Calculated properties

The complex formed by the O self-interstitial and a Sn-for-Si substitution in low quartz (silica) (charge +1, spin 1/2, about C1 symmetry) was studied in HSE06, where its integrated spin density summed over all O sites equals 1.00 electrons, its integrated spin density summed over all Si sites equals 0.00 electrons and its integrated spin density summed over all Sn sites equals 0.00 electrons. The complex formed by an O vacancy and an O vacancy in monoclinic zirconia [P21/c, no. 14] (charge +1, spin 1/2, on the O site with 4 Zr at a mean 2.21 Å and the O site with 3 Zr at a mean 2.09 Å, about C1 symmetry) was studied in HSE06, where its integrated spin density summed over all O sites equals 0.32 electrons and its integrated spin density summed over all Zr sites equals 0.68 electrons. The complex formed by an O vacancy and an O vacancy in cubic yttrium oxide [Ia-3, no. 206] (charge -1, spin 1/2, about C2 symmetry) was studied in r2SCAN on HSE06 geometries, where its integrated spin density summed over all O sites equals 0.29 electrons and its integrated spin density summed over all Y sites equals 0.70 electrons.